Calculated properties

| Crystal | Space group | System | Theory | Remark | Specific surface energy [J/m²] |
|---|---|---|---|---|---|
| VTc2Ge | Fm-3m | (221) surface | r2SCAN+rVV10 | - | 3.0 |
| TlIn7N8 | P3m1 | (11-20)-oriented surface | r2SCAN+rVV10 | - | 1.6 |
| ordered Ti3Si4Te0.5S0.5 | Imm2 | (001)-oriented surface | r2SCAN meta-GGA | - | 0.1 |
| HfZn2Al | P4/mmm | (100)-oriented surface | r2SCAN meta-GGA | - | 2.0 |
| monazite-type lanthanum vanadate | - | (001)-oriented surface | r2SCAN meta-GGA | - | 0.6 |
| LuAlO3 (LuAP) | P6_3cm | (21-30)-oriented surface | r2SCAN meta-GGA | - | 1.2 |
| C51S | R3 | (10-11)-oriented surface | r2SCAN meta-GGA | may be polar | 3.0 |
| Ta4C3 | Pm-3m | (100)-oriented surface | r2SCAN meta-GGA | - | 1.9 |
| La5Th3Ge6 | P1 | (-211) surface | r2SCAN meta-GGA | - | 1.1 |
| MoSeS | P3m1 | (10-14) surface | r2SCAN+rVV10 | may be polar | 1.3 |
| KLa3SnTe3 | P2_1/m | (11-3)-oriented surface | r2SCAN+rVV10 | - | 0.5 |
| Ca3O(CO4) | Pnma | (100)-oriented surface | r2SCAN meta-GGA | - | 0.7 |
| Cd31Be7Ga2S40 | P1 | (1-11)-oriented surface | r2SCAN meta-GGA | - | 0.6 |
| Bi3Al3Mo2Se13 | P312 | (0001) surface | r2SCAN+rVV10 | - | 0.1 |
| LaCuOI2 | P2_1/m | (013)-oriented surface | r2SCAN meta-GGA | perhaps lowered by a distortion | 0.3 |
| NaSn2I3Br2 | Cmcm | (100)-oriented surface | r2SCAN meta-GGA | - | 0.1 |